Calculated properties

We ran r2SCAN+rVV10 on KTaTe2 (space group R3m) and found that its ρ is 7.15 g cm⁻³, its formation energy with respect to competing phases is 97 meV per atom and its E_coh per atom is 4.22 eV per atom.

We ran r2SCAN on Li2PdH (space group R-3m) and found that its ρ is 4.65 g cm⁻³, its formation energy with respect to competing phases is 25 meV per atom, its E_coh per atom is 2.81 eV per atom and its Fermi-level density of states is 0.14 per eV per atom.

We ran r2SCAN+rVV10 on Na3SnSb3Te7 (space group R3) and found that its ρ is 5.49 g cm⁻³, its formation energy with respect to competing phases is -1 meV per atom and its E_coh per atom is 2.84 eV per atom.

When Ba2Mn2AuP3 (space group P3m1) is calculated with r2SCAN+rVV10, the ρ is 5.89 g cm⁻³, the E_coh per atom is 4.19 eV per atom and the Fermi-level density of states is 0.142 per eV per atom.

We ran r2SCAN on PrAgSn (space group P63mc) and found that its ρ is 7.87 g cm⁻³, its formation energy with respect to competing phases is -60 meV per atom and its Fermi-level density of states is 0.13 per eV per atom.

When RhP3 (space group Im-3) is calculated with r2SCAN, the ρ is 5.03 g cm⁻³, the formation energy with respect to competing phases is -112 meV per atom, the E_coh per atom is 4.57 eV per atom and the Fermi-level density of states is 0.05 per eV per atom. Experiment gives RhP3 (Im-3) a density of 5.087 g/cm³ (x-ray).

When Na2Sr3 (space group P63/mmc) is calculated with r2SCAN, the ρ is 2.02 g cm⁻³, the formation energy with respect to competing phases is 47 meV per atom, the E_coh per atom is 1.46 eV per atom and the Fermi-level density of states is 0.80 per eV per atom.

When Li2BaGe2 (space group I4/mmm) is calculated with r2SCAN+rVV10, the ρ is 4.33 g cm⁻³, the formation energy with respect to competing phases is 50 meV per atom, the E_coh per atom is 3.23 eV per atom and the Fermi-level density of states is 0.52 per eV per atom.

When Li5BaCd (space group P4/mmm) is calculated with r2SCAN+rVV10, the ρ is 2.63 g cm⁻³, the E_coh per atom is 1.71 eV per atom and the Fermi-level density of states is 0.581 per eV per atom.

We ran r2SCAN+rVV10 on CsNaAsH (space group P3m1) and found that its ρ is 3.39 g cm⁻³, its formation energy with respect to competing phases is -5 meV per atom and its E_coh per atom is 2.30 eV per atom.

When tetragonal tungsten disilicide is calculated with r2SCAN, the ρ is 9.90 g cm⁻³, the E_coh per atom is 6.08 eV per atom and the Fermi-level density of states is 0.06 per eV per atom. Experiment gives it a density of 9.86 g/cm³.

When ScNi4Au (space group F-43m) is calculated with r2SCAN, the ρ is 10.23 g cm⁻³, the formation energy with respect to competing phases is -23 meV per atom, the E_coh per atom is 4.72 eV per atom and the Fermi-level density of states is 0.85 per eV per atom.